Computed values

compound, space group, system, theory, calculated band gap Eg [eV], measured
Mn2O(AsO4), C2/c, -, r2SCAN+U, 0.86, -
Al3 F20 Li5 Mg1 Ti1, Cmm2, -, r²SCAN, 4.77, -
Lu2 O4 Sn1, I4/m, -, r2SCAN+rVV10, 1.88, -
BaSiO3, Pbcm, -, r²SCAN, 5.37, -
Ge1 Sb2 Se5, P-1, -, HSE06+D3, 1.57, -
Be1 Co1 Ir2, P4/mmm, -, r²SCAN, 0.00, -
Bi2 O5 Ti1, P4mm, -, HSE, 2.75, -
B4 Mg1 N4 O1, P3m1, -, r²SCAN, 4.70, -
CrIr2, P4/mmm, no spin, r²SCAN, 0.00, -
Cr1 Ga2 Ni2, Pmma, -, r²SCAN, 0.00, -
CaMgRh2O5, Pmc21, -, r²SCAN, 1.28, -
Ca4 P2 Se1, Pnma, -, r²SCAN, 1.26, -
Mg3 N5 P1 Si1, P1, -, r2SCAN+rVV10, 4.46, -
Zn2Nb2Se5, P1, -, r2SCAN+rVV10, 0.00, -
Mn3MoN4, Pnma, -, r²SCAN, 0.84, -
Ge1 In2 Se1, I-42d, -, r2SCAN+rVV10, 0.22, -
zinc-blende BP, F-43m, -, HSE, 1.95, "band gap 1.97 eV (zinc blende, single crystal, 298 K, indirect, electroluminescence)"
Sr2MnCrAsO3, P4/nmm, -, r²SCAN, 0.72, -
Bi1 Co2 Ir1, P21/m, nonmagnetic calculation, r2SCAN+rVV10, 0.00, -
F2 Mg4 O7 Si2, Imm2, -, r2SCAN+rVV10, 5.11, -
K2PdH4, I4/mmm, -, HSE, 3.91, -
C19 N1, P-1, -, HSE, 0.41, -
B6 Ru10 Ti3, P3m1, nonmagnetic calculation, r²SCAN, 0.00, -
H6 Ir1 Sc1, R-3m, -, r²SCAN, 1.63, -